1T-HfS2, two-dimensional crystal, 3 layers
functional: rev-vdW-DF2
energy of cleavage: 0.34 J/m^2

Hf3ZrSe6Te2 [Cm], two-dimensional crystal, 2 layers
functional: r²SCAN
CBM depth below vacuum: 4.98 eV

Zn8S5Se3 [R3m], neutral Zn vacancy (site 8 of 8), 48-atom cell
functional: HSE06
remark: doubtful: the run may have ended in a false, metastable or unconverged electronic or spin state
calculated largest Eg near the Fermi energy: 2.422 eV
calculated electronic gap between occupied and empty levels: 0.000 eV

PtCoRh3Ni3 [Pmm2]
functional: SevenNet-0 (machine-learned potential)
alloy formation enthalpy from the Pmm2 parent compounds PtCo4Ni3 and PtRh4Ni3: -8.149 meV atom⁻¹

RuRh2Co [R-3m], (11-20) slab, 6.6 Å film
functional: GGA-PBEsol
γ_surf: 2.88 J/m^2

Ni3Au2CuSn6 [P-3m1]
functional: PET-OMat-S (machine-learned potential)
wavenumber of the lowest-lying optical phonon at the Brillouin zone centre (negative if imaginary): 42.69 cm^-1

Zn3Ga2Ge3N8 [Cmm2], Pb substituting for Ga (site 1 of 2), 1 in 4
functional: SG4
DOS near EF (about ±0.4 eV): 0.092 states/eV per atom

VTeSe4, sheet
functional: SCAN+rVV10
CBM depth below vacuum: 4.96 eV

Cd2Mg5ZnTe8 [Amm2]
functional: RS-DDH
calculated VBM–CBM gap: 2.56 eV

Co3PdNi [Cmcm], (010) surface, 11.2 Å film
functional: r²SCAN+rVV10
electron work function: 4.48 eV

Ti5Te4 [I4/m], (101) slab, 6.9 Å film
functional: GGA-PBEsol
γ_surf: 1.31 J/m^2

Ge2O3, Se substituting for O in a sheet, 1 in 18
functional: rMS-RPBEl
remark: doubtful: it includes the strain energy of another functional's geometry
energy of substitution: 3.09 eV